Calculated properties

hexagonal Ru (#194), stretched equally in all directions within (10-10), thickness unconstrained
functional: r²SCAN
remark: past the first instability in r2SCAN
energy relative to the unstrained crystal at 6% in-plane biaxial strain: 179.2 meV/atom
energy relative to the unstrained crystal at 8% in-plane biaxial strain: 299.5 meV/atom
energy relative to the unstrained crystal at 10% in-plane biaxial strain: 438.5 meV/atom
energy relative to the unstrained crystal at 12% in-plane biaxial strain: 590.0 meV/atom
energy relative to the unstrained crystal at 13% in-plane biaxial strain: 669.8 meV/atom
energy relative to the unstrained crystal at 14% in-plane biaxial strain: 746.6 meV/atom

conversion of adsorbed CH3C and adsorbed oxygen into adsorbed CH2C and adsorbed OH on W(110)
functional: harmonic transition-state theory on r2SCAN+rVV10//rev-vdW-DF2
remark: the same calculation in rev-vdW-DF2 missed its lab check on barriers
log10 of the forward rate coefficient in s⁻¹ per surface site at 200 °C, for unit coverages of the reactants: -5.5
log10 of the forward rate coefficient in s⁻¹ per surface site at 300 °C, for unit coverages of the reactants: -2.4
log10 of the forward rate coefficient in s⁻¹ per surface site at 400 °C, for unit coverages of the reactants: -0.2
base-10 logarithm of the per-site reverse rate constant in s⁻¹ at 300 °C and unit coverages: 8.8

bilayer of a-HfO2 on top of a-InGaZnO4, mean line of the regular O atoms inside the amorphous InGaZnO4 in a stack
functional: HSE06 ΔSCF
remark: one small model of the interface
O 1s core level to amorphous InGaZnO4 VBM energy separation (calibrated to one measured peak): 527.84 eV

amorphous In-Ga-Zn oxide (In:Ga:Zn = 1:3:2), O atom (neighbours Ga at 1.85 Å (which has 4 O), Ga at 1.87 Å (4 O), Zn at 2.14 Å (3 O), Zn at 2.31 Å (4 O); 2.53 Å from the defect) at an O vacancy (charge 0; the missing O was bonded to 1 Ga and 3 Zn; nearest metals Zn at 1.4 Å, Ga at 1.6 Å, Zn at 2.0 Å, Zn at 2.0 Å and Ga at 3.1 Å)
functional: HSE06 ΔSCF on r2SCAN geometries
remark: not checked against measurements; a learned potential made the glass
core-electron binding energy shift ΔCEBE of O 1s from the O mean in the defect-free film: 0.50 eV

bare monoclinic WO3(001) substrate, ordered monolayer of the sulfonic acid C10H5F17O3S (R-SO3H → RSO3* + H*, R = 1H,1H,2H,2H-perfluorodecyl, H* on a surface anion)
functional: r2SCAN+rVV10 on rev-vdW-DF2 geometries
remark: not checked against measurements; a small difference, which magnifies errors; at one density or more, protons moved, so the layer isn't quite the equation's product
reaction energy per additional molecule as coverage goes from 1.84 to 3.69 nm⁻² (negative if favourable): -2.4 eV

5-layer stack of BN in Ab Ca Ac Ca Ac stacking, stacking order: bottom → top, anions: uppercase
functional: rev-vdW-DF2
remark: not checked against measurements
⟨φ⟩_2 − ⟨φ⟩_1 (layer averages of the electrostatic potential at the atoms, numbered from the lowest layer): -105.1 mV
⟨φ⟩_3 − ⟨φ⟩_2 (layer averages of the electrostatic potential at the atoms, numbered from the lowest layer): -0.7 mV
⟨φ⟩_4 − ⟨φ⟩_3 (layer averages of the electrostatic potential at the atoms, numbered from the lowest layer): -1.5 mV
⟨φ⟩_5 − ⟨φ⟩_4 (layer averages of the electrostatic potential at the atoms, numbered from the lowest layer): -28.7 mV

chlorine-covered silicon (001)-2×1 surface with its in-plane lattice parameter changed by −1.5%, reaction GeH4(g) + Cl* → H* + GeH3Cl(g) (exchange with a surface group; the two bonds swap partners) at a surface Si atom, cell cross-section 2.29 nm² parallel to the surface
functional: RPBE//r2SCAN+rVV10
remark: not checked against measurements; includes a rearrangement after desorption
overall kinetic barrier for reaction and desorption (largest cumulative climb between any state and a later one): 2.25 eV

gaseous Mo(Me-amd)2⁺, quartet, cation of: bis(N,N'-dimethylacetamidinato)molybdenum
functional: PBE0-D3(BJ)//ωB97X-D3(BJ)
remark: the doublet is spin-contaminated, so the true gap may differ much
ΔEel(quartet → doublet): 0.36 eV

zinc oxide ZnO, zinc-site gallium, +1 charge state, 1 × 10²⁰ defects per cm³, excluding scattering by free carriers, isotropic average
functional: HSE06 (partly with r2SCAN force constants) + T-matrix and Boltzmann transport
remark: the same calculation in r2SCAN missed its lab check on dopants that give free carriers; the defect's scattering is probably a little low
lattice thermal conductivity κL at 300 K including only the force-constant perturbation of the defect: 49.8 W/(m·K)

hydroxylated m-HfO2(-111) with 2.3 terminal and 2.3 bridging OH groups per nm², reaction O-H* + SiH2(NEt2)2 → O-SiH2(NEt2)* + HNEt2 (first ligand exchange), cell cross-section 1.31 nm² parallel to the surface
functional: transition-state theory on HSE06-D3(BJ)//r2SCAN+rVV10
remark: r2SCAN+rVV10 missed its lab check on barriers; a barrierless path may exist; a higher saddle may lie on the way; a lower path may exist; the products lie above the transition state; the reference surface relaxed to a lower form
base-10 logarithm of the rate constant (s⁻¹) at 100 °C, with the adsorbed state as the initial state: 10.9
base-10 logarithm of the rate constant (s⁻¹) at 200 °C, with the adsorbed state as the initial state: 11.2
base-10 logarithm of the rate constant (s⁻¹) at 300 °C, with the adsorbed state as the initial state: 11.4
base-10 logarithm of the rate constant (s⁻¹) at 400 °C, with the adsorbed state as the initial state: 11.5

amorphous In-Ga-Zn oxide (In:Ga:Zn = 1:1:4), O atom (neighbours Ga at 1.90 Å (which has 4 O), Zn at 2.02 Å (5 O), Zn at 2.07 Å (4 O), Zn at 2.10 Å (5 O); 3.96 Å from the defect) at an O vacancy (charge 0; the missing O was bonded to 1 In, 1 Ga and 1 Zn; nearest metals Ga at 1.4 Å, Zn at 1.5 Å, In at 2.8 Å, Ga at 3.3 Å and Zn at 3.5 Å)
functional: r²SCAN
remark: such values missed their lab check; a learned potential made the glass
C_Q(¹⁷O): 2.03 MHz
EFG asymmetry parameter η: 0.68

rhombohedral zinc indium gallium oxide ZnInGaO4 (#160), gallium-site antimony, ordered model, charge q = 0
functional: r²SCAN
remark: rough, as an atom is too loosely held to be harmonic
k_stretch(Sb–O) for the nearest O: 9.5 eV/Å²
k_stretch(Sb–O) for the 2nd–3rd closest O atoms to Sb: 6.3 eV/Å²
spring constant along the line from antimony to the 4th closest oxygen atom: 4.1 eV/Å²
spring constant along the line from antimony to the 5th closest oxygen atom: 4.7 eV/Å²

an N dangling bond (backed by two Si) near the interface of Si2N2O on Si(001), 3.2 Å into the amorphous Si2N2O from interface 2
functional: TASK
remark: one site in one model; shallow levels aren't counted
defect charge stable across the Si bandgap: -1 e

the aqueous cleavage of the Si-N bond of Si(NHSiH3)2F-NHSiH3 (a cluster model of silicon nitride) by HF with H3O⁺, 3 further explicit waters, etchant at 1 mol/L, its parts already together, associative path
functional: ωB97M-V/SMD//B3LYP-D4
remark: this method missed its lab check
ΔG(separated reactants → product complex) at 25 °C: -76.9 kJ mol⁻¹

CH2CH(CH2)O* dissociation to CH2CHCH2* + O* at the (111) surface of iridium
functional: RPBE//rev-vdW-DF2
remark: not checked against measurements
ΔE_rxn (species adsorbed separately): -0.33 eV

rutile CoF2
functional: rev-vdW-DF2
remark: not checked against measurements; open d shells are described poorly without a U
harmonic formation enthalpy at 298 K relative to solid Co and gaseous F2 at 1 bar: -1.773 eV atom⁻¹

Cl substituting for Si at the (103)[010] symmetric tilt grain boundary in C11b WSi2, one solute atom per 1.00 nm²
functional: RPBE
remark: not checked against measurements
effect of solute on work of separation, per solute atom, Rice-Wang (positive = cohesion-enhancing, negative = embrittling), ground-state solute site on either fracture surface: -4.30 eV

gas-phase reaction GeMe3 → GeMe2 + Me
functional: a collision-limit estimate on ωB97M-V//PBE0-D3(BJ)
remark: not checked against measurements; a structure keeps a stray imaginary mode
log10 k∞ (s⁻¹), upper bound, 200 °C: -4.3
log10 k∞ (s⁻¹), upper bound, 300 °C: -0.5
log10 k∞ (s⁻¹), upper bound, 400 °C: 2.2

the reaction MoH2(cyclo[C(CH2CH2)CHCHCHCH])(EtCp)* → MoH2(EtCp)* + cyclo[C(CH2CH2)CHCHCHCH]* on Mo(110)
functional: RPBE//rev-vdW-DF2
activation barrier relative to the adsorbed reactant: 0.38 eV

otherwise hydrogen-covered germanium (001)-(2×1) surface, reaction SiHCl3(g) → SiHCl2* + Cl* (dissociative adsorption; SiHCl2 goes to the Ge atom and Cl to the Si atom) at the two atoms of one dimer (bare Ge and bare Si), cell cross-section 2.56 nm² parallel to the surface
functional: rev-vdW-DF2//r2SCAN+rVV10
remark: r2SCAN+rVV10 missed its lab check on barriers
activation energy from the adsorbed state: 0.34 eV
ETS relative to separated reactants: -0.05 eV
activation energy of the reverse reaction: 1.76 eV
max(Ej − Ei) over all states i and later states j of the reaction path: 0.34 eV

single interstitial W atom in a-Ru37Ta37N26, largest-void insertion with ionic relaxation, mean of the per-site values
functional: PBEsol on r2SCAN geometries
remark: not checked against measurements; a learned potential made the glass
solution energy relative to bulk W: 0.93 eV

the reaction Si3H8* → SiH3SiHSiH3* + H* on Si-terminated CoSi2(111) precovered with 6.3 CH2CHCH2 per nm², 1.12 nm² cell
functional: RPBE//rev-vdW-DF2
remark: the surface itself rearranges; the search may have missed a lower arrangement of the layer; the barrier may be too low, as DFT didn't follow the whole path
energy of the activated complex relative to the reactant in the gas phase: 3.08 eV

hydrogenated amorphous silicon nitride (SiN:H) with 20% H (modelled as Si44N62H26), one H2O molecule, at one cell's bottleneck, centred 0.76 Å from the nearest atom of the undisturbed glass, closest contact H to H 1.76 Å, at the transition state
functional: r2SCAN+rVV10
remark: the glass is a bond-switching model; for the intact gas, which may also react with the glass; the gas reacts beyond the saddle
net AIM charge on the molecule: -0.03 e
length of the molecule's longest bond: 0.979 angstrom
displacement of the most displaced atom of the amorphous host: 1.56 angstrom
glass strain energy: 2.11 eV

non-crystalline In–Ga–Zn oxide with [In]:[Ga]:[Zn] = 3:1:2, Zn atom (bonded to 4 O; 3.20 Å from the defect) at an O vacancy holding one H (charge +1; as H on metal; the missing O was bonded to 2 In, 1 Ga and 1 Zn; nearest metals Zn at 2.0 Å, In at 2.1 Å, Ga at 2.3 Å, In at 2.5 Å and Zn at 3.2 Å)
functional: LAK on r2SCAN geometries
remark: such values missed their lab check; a learned potential made the glass
QCC C_Q for Zn-67: -20.5 MHz